First-principles data

| Crystal | Case | Functional | Remark | Lower limit of log10 r_uptake(W(110)) − log10 r_uptake(SiO2) at 150 °C | Upper bound on log10 of the uptake-rate ratio, W(110) to SiO2, at 150 °C |
|---|---|---|---|---|---|
| clean W(110) compared with amorphous SiO2 with an OH density of 4.1 nm⁻² | initial uptake of trichloro(cyclopentadienyl)hafnium after the inhibitor bis(dimethylamino)dimethylsilane (100 Pa; a full layer wherever it stays), 10 Pa precursor partial pressure | transition-state theory on r²SCAN+rVV10 (no better than guessing on published processes) | this method missed its lab check on sticking probabilities; first steps on ideal surfaces, not a film's selectivity; one patch of a glass that a learned potential made; the limits are for a further step that takes 1 s or no time; the slab has a lower form; this approach missed its lab check on selectivity; uptake on SiO2 may be too high; uptake on W(110) may be too high | -6.1 | -5.0 |